| formula | symmetry | system | method | remark | result |
|---|---|---|---|---|---|
| amorphous In-Ga-Zn-O (In:Ga:Zn = 5:1:6) | - | Zn atom (bonded to 4 O; 2.59 Å from the defect) at an O vacancy holding one H (charge -1; as H on metal; the missing O was bonded to 2 In and 2 Zn; nearest metals Zn at 1.8 Å, In at 2.0 Å, Zn at 2.3 Å, In at 2.7 Å and In at 3.7 Å) | HSE06 on r2SCAN geometries | such values missed their lab check; a learned potential made the glass; it may ionize in a larger cell; metals trap two of the electrons, and in HSE06 such forms are almost never as stable as charge +1 | quadrupole coupling C_Q of ⁶⁷Zn 21.4 MHz |
| InGaZnO4 in the amorphous state | - | O atom (bonded to 2 In and 1 Ga; 1.51 Å from the defect) at an O vacancy holding two H (charge +2; as one H on metal and a hydroxyl; the missing O was bonded to 2 In and 1 Zn; nearest metals In at 2.0 Å, In at 2.3 Å, Zn at 2.7 Å, Ga at 3.4 Å and Ga at 3.6 Å) | r²SCAN | not checked against measurements; a learned potential made the glass; the structure isn't a minimum in HSE06; without the cell's charged background, about 0.2 eV higher per unit of positive charge; with the core hole its sign may differ | initial-state O 1s binding-energy shift (relative to its element's mean in the defect-free film) 0.02 eV; initial-state O 1s binding-energy shift (relative to the same atom without the defect) 0.66 eV |
| gaseous MoCl2(NCMe) | - | name: (acetonitrile)dichloromolybdenum | binary-encounter-Bethe (BEB) theory on Hartree-Fock orbitals with an ωB97M-V threshold | not checked against measurements; Hartree-Fock's electronic state may differ from DFT's | peak total electron-impact ionization cross section 16.0 Å²; electron energy at the peak of the ionization cross section 76 eV |
| bond scission of adsorbed OSiO that gives SiO* and O* on molybdenum (321) | - | - | rev-vdW-DF2 | not checked against measurements | reaction energy (each species adsorbed separately) -0.84 eV |
| fluorine-terminated m-HfO2(-111) with a F surface density of 18.3 nm⁻² | - | etch step *HfF5 + *O + HF(g) + H2O(g) → *HfF5-F + *O-H + H2O(g) (HF splitting its H-F bond over HfF5 and O, with H2O as the proton's relay), cell area 1.31 nm² | ωB97M-V//r2SCAN+rVV10 | not checked against measurements; a barrierless path may exist; a higher saddle may lie on the way; other bonds change too; the product isn't quite the equation's; the saddle covers only a later part of the step; the saddle covers only part of the step; the saddle may be that of another motion; the surface is metastable, as it has a lower form | reverse barrier (from the adsorbed products) 0.06 eV |
| non-crystalline Al2O3 with an areal fluorine density of 7.2 atoms nm⁻² | - | reaction MoF6 → MoF5* + F*, 1.11 nm² periodic slab, gas held at 10 Pa | transition-state theory on optB88-vdW//r2SCAN+rVV10 | r2SCAN+rVV10 missed its lab check on sticking probabilities; a lower, reacted state exists; includes a rearrangement of the surface; one patch of a glass that a learned potential made; the product can fall back, so it assumes a further step that takes 1 s; the slab has a lower form | log10 of the net rate per site in s⁻¹, ignoring competing reactions (150 °C) 2.6; log10 of the net rate per site in s⁻¹, ignoring competing reactions (250 °C) 2.4; log10 of the net rate per site in s⁻¹, ignoring competing reactions (350 °C) 2.1; log10 of the net rate per site in s⁻¹, ignoring competing reactions (450 °C) 0.7 |
| a-Si3N4 with 4.3 NH2/nm² and 4.3 NH/nm² | - | reaction [C5H7O2]* + Ru(chd)(CO)3 → [C5H7O2]Ru(chd)(CO)2* + CO (Ru(chd)(CO)3 = tricarbonyl(1,3-cyclohexadiene)ruthenium) at a full inhibitor layer of acetylacetone (enol) (bound by Hacac + NH2* → C5H7O2* + NH3; 3.4 per nm²), less one molecule per cell,, supercell area of 1.16 nm² | optB88-vdW//r2SCAN+rVV10 | not checked against measurements; its edge-sharing tetrahedra may be unusually reactive; one patch of a glass that a learned potential made; the slab has a lower form | reaction energy (from the separated reactants to the adsorbed products) 0.60 eV |
| gaseous SnCl3(OSiMe3) | - | name: trichloro(trimethylsiloxo)tin | binary-encounter-Bethe (BEB) theory on Hartree-Fock orbitals with an ωB97M-V threshold | not checked against measurements | electron-impact ionization rate coefficient (Maxwellian electrons, kT = 2 eV) 2.8e-16 m³/s; electron-impact ionization rate coefficient (Maxwellian electrons, kT = 3 eV) 3.1e-15 m³/s; electron-impact ionization rate coefficient (Maxwellian electrons, kT = 5 eV) 2.5e-14 m³/s; electron-impact ionization rate coefficient (Maxwellian electrons, kT = 10 eV) 1.5e-13 m³/s |
| NH2/H-terminated AlN(10-10) (one NH2 on each surface Al, one H on each surface N) | - | band of the scissor of NH2 bonded to Al (2 modes per cell) at the reacting site before the step N-H* + SiMe3(NMe2) → N-SiMe3* + HNMe2, simulation cell of 0.9 nm² | r2SCAN+rVV10 | - | harmonic wavenumber of the band's lowest mode 1564 cm-1; harmonic wavenumber of the band's highest mode 1581 cm-1 |
| α-cristobalite SiO2(101) surface with 4.9 single silanol groups per nm² | - | band of the Si-O stretch of OH bonded to Si (mixed with the motion of the slab's own bonds; bend of OH bonded to Si; 2 modes per cell) at the reacting site after the step O-H* + SiH2I2 → O-SiH2I* + HI, simulation cell of 1.6 nm² | PBEsol | not checked against measurements; the product may have lower forms | infrared intensity (per cell, field normal to the surface) 63 km/mol |
| Co(CH2CHCH2)* on Si-terminated CoSi2(111) precovered with 16.1 Si*/nm² | - | A = 1.12 nm² | optB88-vdW//rev-vdW-DF2 | the same calculation in rev-vdW-DF2 missed its lab check on clean surfaces | formation energy (against Co(s), CH4(g) and H2(g)) 2.17 eV; change in adsorption energy from the clean surface (positive if weaker) 0.44 eV |
| the reaction NH2* → NH* + H* on Ru(0001) precovered with 9.8 NH per nm² | - | 1.02 nm² cell | optB88-vdW//rev-vdW-DF2 | not checked against measurements; the layer rearranges into a higher form than its reference, and a lower one may exist | reaction energy (each species adsorbed separately) 0.17 eV |
| Si2CN4 | Aea2 | boron interstitial defect | G₀W₀@r2SCAN + r2SCAN relaxation energies | a lower state may be missing; an unsure finite-size correction; the carriers may be the host's own; a charge may not be stable; the host's gap may be too narrow; not converged with the cell's size; not checked against measurements | transition level above valence band (-2/-3) 5.50 eV |
| VO2(R) | - | - | RPBE//rev-vdW-DF2 | not checked against measurements; has imaginary modes; open d shells are described poorly without a U | harmonic enthalpy of formation at 298 K (from solid V and O2 gas at 1 bar) -2.151 eV/atom |
| Cl-terminated Si(100)-(2×1) (one Cl per dimer atom) | - | etch step (*O)(*Si)(*SiCl)SiCl + HCl(g) → (*Si)(*SiCl)SiCl2···*OH (HCl adding across the Si-O back bond; O inserted in one of its back bonds), in-plane cell area of 1.18 nm² | HSE06-D3(BJ)//r2SCAN+rVV10 | not checked against measurements | adsorption energy before reaction (negative if bound) -0.17 eV; reaction energy (from the separated reactants to the product) 1.09 eV; reaction energy (from the separated reactants to the product, at the best site found) 0.92 eV |
| β-Ga2O3 | C2/m | Li on Ga's site next to Li on Ga's site, in its lowest form at each charge | r²SCAN | the pair may not be bound; the supercell may bias an open shell's anisotropy; not checked against measurements | lowest principal value of the elastic dipole (positive if it expands the crystal) (charge -3, Fermi level at the valence band top) 4.8 eV; middle principal value of the elastic dipole (positive if it expands the crystal) (charge -3, Fermi level at the valence band top) 6.0 eV; highest principal value of the elastic dipole (positive if it expands the crystal) (charge -3, Fermi level at the valence band top) 7.0 eV |
| organosilicate glass (SiCOH) with CH3/Si = 2/3 (Si27C18O45H54 model) | - | reaction Si-CH3 + H2O → Si-OH + CH4 of one molecule with one Si-CH3 bond, scission of a representative 1.84 Å bond, with 3 O and 1 C around the attacked silicon and 3 H and 1 Si around the leaving carbon, whose other bonds lie 109°, 110° and 113° from it | r2SCAN+rVV10 | this method missed its lab check on reaction energies; the glass is a bond-switching model | reaction energy (from the free gas and the empty glass, with the by-product removed to the gas, negative if favourable) -1.18 eV |
| zinc-blende BP | - | sodium dopant on a boron site | HSE06 | - | distance from the Na atom to its nearest neighbour, P (charge -2) 2.26 Å; displacement of the Na atom from the lattice site (charge -2) 0.67 Å |
| adsorbate-free W (110) facet | - | Cl atom (bonded to 3 W of the surface; one of 3 alike) of reacted Si(nPr)Cl3 (split into C3H7Si (on W) and 3 × Cl (on W)), adsorption density 0.88 nm⁻² | PBEsol ΔSCF on r2SCAN+rVV10 geometries | its lab check passed, but had no case like this; other products may be lower | core-level Cl 2p3/2 binding energy (from the Fermi level, calibrated to one measured line) 199.70 eV |
| wurtzite GaN with Sc on 33.3% of the cation sites | - | (0001) film at +2% biaxial strain, one quasi-random Ga32Sc16N48 cell | r2SCAN+rVV10 | this method missed its lab check | optical permittivity perpendicular to c 5.86; optical permittivity along c 6.01 |
| a-In-Zn-O (cation ratio In:Zn = 1:2) | - | O atom (bonded to 2 In and 2 Zn; 2.44 Å from the defect) at interstitial H (charge -1; as H on metal; nearest metals Zn at 1.5 Å, In at 2.2 Å, Zn at 2.5 Å, In at 2.6 Å and Zn at 2.8 Å) | r²SCAN | not checked against measurements; a learned potential made the glass; usually not the lowest form at this charge; includes a lasting rearrangement of the glass; without the cell's charged background, about 0.2 eV higher per unit of positive charge; with the core hole its sign may differ | initial-state O 1s binding-energy shift (relative to its element's mean in the defect-free film) -0.17 eV; initial-state O 1s binding-energy shift (relative to the same atom without the defect) 0.10 eV |
| bare Cu(100) | - | ordered monolayer of the carboxylic acid C5H10O2 (R-COOH → RCOO* + ½ H2, R = butyl) | rev-vdW-DF2 | not checked against measurements; a small difference, which magnifies errors | reaction energy per added molecule (on going from 3.94 to 4.51 per nm², negative if favourable) -1.3 eV; reaction energy per added molecule (on going from 4.51 to 5.26 per nm², negative if favourable) -1.3 eV |
| amorphous In-Ga-Zn-O (In:Ga:Zn = 3:1:2) | - | O atom (neighbours Ga at 1.86 Å (which has 4 O), Ga at 1.88 Å (4 O), Ga at 1.89 Å (3 O); 3.09 Å from the defect) at an O vacancy holding one H (charge 0; as H on metal; the missing O was bonded to 3 In and 1 Ga; nearest metals Zn at 1.7 Å, Ga at 1.8 Å, In at 2.5 Å, Zn at 2.9 Å and Zn at 3.5 Å) | HSE06 on r2SCAN geometries | a learned potential made the glass; this form is never the stable one in HSE06 | net s spin on the atom (in its PAW sphere) 0.007 electrons; net p spin on the atom (in its PAW sphere) 0.042 electrons |
| a-In-Zn-O (cation ratio In:Zn = 1:1) | - | O atom (neighbours Zn at 1.92 Å (which has 4 O), Zn at 2.02 Å (4 O), Zn at 2.07 Å (4 O), In at 2.16 Å (5 O)), quenched sample no. 1, free of defects, convolved with a 1 eV broadening function, energies calibrated on the observed peak of ZnO | LAK with a full core hole on r2SCAN geometries | such values missed their lab check; a learned potential made the glass | onset of the O K-edge absorption (where the cross-section reaches 0.25 Mb) 531.99 eV; centroid of the O K-edge absorption (over 528 to 548 eV) 538.20 eV; peak energy of the O K-edge absorption (1st of 2 peaks) 535.0 eV; peak energy of the O K-edge absorption (2nd of 2 peaks) 539.1 eV |
| an O vacancy with added F near the interface of amorphous HfO2 on amorphous SiO2 | - | 1.2 Å into the amorphous HfO2 from interface 1 | HSE06 | one site in one model; a nearby site is lower; a lower state of another sort isn't counted; a lower structure may be missing; includes a wider rearrangement of the stack; not checked against measurements | binding energy (positive if bound) relative to a free F atom (Fermi level at the VBM of amorphous HfO2) 2.85 eV; binding energy (positive if bound) relative to a free F atom (Fermi level at mid-gap of amorphous HfO2) 5.62 eV |
| an adlayer of CN on Rh(111) | - | 1.01 nm² cell | rev-vdW-DF2 | - | work function (9.9 per nm²) 8.27 eV; mean Bader charge per adsorbate (9.9 per nm²) -0.34 e; work function (10.9 per nm²) 8.80 eV; mean Bader charge per adsorbate (10.9 per nm²) -0.31 e; work function (12.9 per nm²) 9.21 eV; mean Bader charge per adsorbate (12.9 per nm²) -0.27 e |
| elementary step Ta(C2H5)Cl4* + * → TaCl4* + C2H5* on Al-terminated Al3Ta(110) | - | - | harmonic transition-state theory on RPBE//rev-vdW-DF2 | - | log10 of the forward rate constant in s⁻¹ (200 °C) 7.7; log10 of the forward rate constant in s⁻¹ (300 °C) 8.6; log10 of the forward rate constant in s⁻¹ (400 °C) 9.2 |
| gaseous InH(NMe2) | - | name: (dimethylamido)hydridoindium | binary-encounter-Bethe (BEB) theory on Hartree-Fock orbitals with an ωB97M-V threshold | not checked against measurements | peak total electron-impact ionization cross section 12.5 Å²; electron energy at the peak of the ionization cross section 74 eV |
| gaseous WCl4 | - | - | ωB97M-V//ωB97X-D3(BJ) | - | ground-state spin multiplicity 3 |
| diamond C(111):H surface (one H per top-layer C) | - | band of the symmetric Mo-O stretch of O bonded to Mo (one mode per cell) at the reacting site after the step C-H* + MoO2Cl2 → C-MoO2Cl* + HCl, simulation cell of 0.9 nm² | rev-vdW-DF2 | the product may have lower forms | mean length of the stretching bonds 1.695 Å |
| rutile GeO2 | P42/mnm | B on O's site, with the pure elements as reservoirs | HSE06 | an unsure finite-size correction; not checked against measurements | formation energy with Fermi level in mid gap 3.09 eV; most stable charge with Fermi level in mid gap 5 e; formation energy with Fermi level at valence band top (charge +5) -6.43 eV |
| zinc-blende AlP | F-43m | Ga on Al's site | HSE06 | - | only stable charge 0.00 e |